{"formula": "Ba2GaNbO6", "sg": "Fm-3m", "case": "W on Nb's site", "xc": "r2SCAN with HSE06 band edges", "remark": "further charges may be stable", "number of unpaired spins in charge state +1": 0.00, "number of unpaired spins in charge state 0": 1, "number of unpaired spins in charge state -1": 2, "number of unpaired spins in charge state -2": 3}
{"formula": "ZnGa₂SiAs₄", "sg": "I4̄2m", "case": "P substitutional on Si (PSi)", "xc": "r2SCAN with HSE06 band edges", "number of unpaired spins in charge state +1": 0.00, "number of unpaired spins in charge state 0": 1, "number of unpaired spins in charge state -1": 0.00}
{"formula": "Sr₂SnS₄", "sg": "Ama2", "case": "Sn on the S site (SnS), 8c site (0.05, 0.27, 0.16)", "xc": "r2SCAN+rVV10 with HSE06 band edges", "number of unpaired spins in charge state +3": 1, "number of unpaired spins in charge state +2": 0.00, "number of unpaired spins in charge state 0": 0.00, "number of unpaired spins in charge state -1": 1, "number of unpaired spins in charge state -2": 0.00}
{"formula": "RbYS₂", "sg": "R3̄m", "case": "S vacancy (VS)", "xc": "r2SCAN+rVV10 with HSE06 band edges", "remark": "further charges may be stable", "number of unpaired spins in charge state +2": 0.00, "number of unpaired spins in charge state +1": 1, "number of unpaired spins in charge state 0": 0.00}